First-principles data

| Crystal | Symmetry | System | Theory | Remark | Result |
|---|---|---|---|---|---|
| TlIn₁₁Th₂(BO₃)₁₄ | R-3 | - | DFT-r2SCAN | - | energy relative to the most stable decomposition products 35 meV atom⁻¹ |
| GaAlS₃ | P31c | - | r2SCAN+rVV10 | - | heat of formation -1.02 eV/atom |
| W₁₈ReS₃₅ | P3m1 | - | r2SCAN+rVV10 | - | heat of formation -0.81 eV/atom |
| Au₂ThBr₄Cl₂ | P4₂/mnm | - | r2SCAN+rVV10 | - | heat of formation -1.10 eV/atom |
| Li₄HgTeO₆ | C2 | - | DFT-r2SCAN | - | net magnetic moment μ 0.00 μ_B/atom |
| RbTi₁₀O₂N₉ | R-3m | - | DFT-r2SCAN | - | density ρ 5.39 g cm⁻³; energy relative to the most stable decomposition products 38 meV atom⁻¹; atomization energy per atom 6.41 eV/atom; N(EF) 0.38 per eV per atom |
| Ac₂Pd₆Si | Pmmn | (011) slab | DFT (LDA) | - | work function Φ 4.17 eV |
| BaSr3O4 | Pm-3m | (310) surface | DFT-r2SCAN | - | surface energy 0.70 J/m² |
| Rh₇PdZn₆Te | P4mm | (001) slab | RPBE | - | hydrogen adsorption energy calculated with the RPBE functional -0.15 eV |
| Cu₂MgGeO₄ | P2/c | - | DFT-r2SCAN | - | heat of formation -1.65 eV/atom |
| Zr₂CuBi₃ | P-4m2 | - | DFT-r2SCAN | - | volume 23.9 Å³/atom |
| LiSr₄AgAs₂Te₂ | Pmmn | (100) slab | r2SCAN+rVV10 | - | surface energy 0.80 J/m² |
| Hf₄TaC₄N | C2/m | - | DFT-r2SCAN | - | heat of formation -1.23 eV/atom |
| Ta₃W₂Ni₄ | R-3m | - | DFT-r2SCAN | - | compression modulus 253 GPa |
| Hf₃TaC₄ | Pm-3m | (100) slab | DFT-r2SCAN | on the HfC side of (100), N next to Hf, H to C and Hf | r2SCAN activation energy for NH₃ dissociation from the gas phase 0.00 eV; energy barrier for NH₃ dissociation from the molecularly adsorbed state (r²SCAN) 0.85 eV; r2SCAN TS energy for NH₃ dissociation relative to the gas-phase molecule and clean surface 0 eV |
| NiRhBi₄ | P2₁/c | (001) slab, no spin | r2SCAN+rVV10 | - | surface energy 0.53 J/m² |